Simulation summary

Nb2MoCo (Fm-3m) by HISS -> magnetization M 0.3 μB/atom
Zr5TaN6 (Pm), substitutional As impurity at the N site (As_{N}) (next to 1 Ta and 5 Zr), substituted fraction x = 1/12 by HSE06 -> DOS near E_F (about ±0.4 eV) 0.269 states/eV per atom
NbCrTe5 (P2_1/m) by r2SCAN -> magnetization M 0.4 μB/atom
Al6AsSb5 (Cm), neutral Sb vacancy defect (v_{Sb}) (site 3 of 5), 48-atom cell, chemical potentials of the pure elements by r2SCAN -> formation energy E_f 4.0 eV
Ag2SiTe3 (010) (P2_1/c), d_slab = 7.3 Å by PET-OMAD-S (machine-learned potential) -> surface energy 0.2 J/m2
NiAu4Ag (P4/mmm) by LDA -> DOS near E_F (about ±0.4 eV) 0.730 states/eV per atom
Zr2TaRh (P4/mmm), W substituting for Ta, 1 in 8 by rev-vdW-DF2 (remark: doubtful: it includes the strain energy of another functional's geometry) -> substitution energy 0.1 eV
ZrNbCGe (11-20) (P-3m1), d_slab = 4.9 Å by r2SCAN -> DOS near E_F (about ±0.2 eV) 0.699 states/eV per atom
Hf2Zr2Ti3N7 (R3m), substitutional O impurity at the N site (O_{N}) (site 2 of 7), doped with 4.76% oxygen by HSE06 -> DOS near E_F (about ±0.4 eV) 0.295 states/eV per atom
Mg8S6TeSe (I-42m) by PBEsol -> ⟨ε_∞⟩ 4.450, strong-absorption onset (α = 10 μm⁻¹) 3.928 eV, R at 589 nm 16.44 %, refractive index n (λ = 589 nm) 2.364, k (589 nm) 0.000, refractive index n (λ = 193 nm) 2.200
PtNi2Si3 (R3m) by LAK -> DOS near E_F (about ±0.4 eV) 0.389 states/eV per atom
AlGaBi2V4O16 (P1) by r2SCAN (remark: doubtful) -> electron effective mass m* 2.37 m₀
Sr2Ir3Rh (R-3m), neutral Sr vacancy defect (v_{Sr}), simulation box of 24 atoms by r2SCAN -> mean outward NN displacement Δr around the defect -0.119 Å, maximum host-atom displacement 0.158 Å
In2Ga5As2Sb5 (Imm2), neutral As on the Sb site (As_{Sb}) (next to 4 Ga), 28-atom cell, chemical potentials of the pure elements by HSE06 (remark: doubtful: it includes the strain energy of another functional's geometry) -> formation energy E_f -0.2 eV
In2AlAsSb2 (P1) by TASK -> theoretical electronic band gap 1.0 eV
Cs2LiCrBr6 (P-3m1), (11-20) surface, 11.2 Å film by PBEsol -> conduction band minimum below the vacuum level 4.5 eV